Calculated properties

At the vdW-DF3-opt1 level, Pd5Hg [P4/mmm, tetragonal] (remark: doubtful) shows a DOS near E_F (about ±0.2 eV) of 1.292 states/eV per atom.

At the LDA level, CeAu2Si2 [I4/mmm, tetragonal] shows a DOS near E_F (about ±0.2 eV) of 1.882 states/eV per atom, a spin polarisation of the electronic states near the Fermi level of 74.51 % and a highest spin magnetic moment among all atomic sites of 0.574 Bohr magnetons. Experimentally, it has an ordered moment of 1.29 μB (for Ce, neutron diffraction).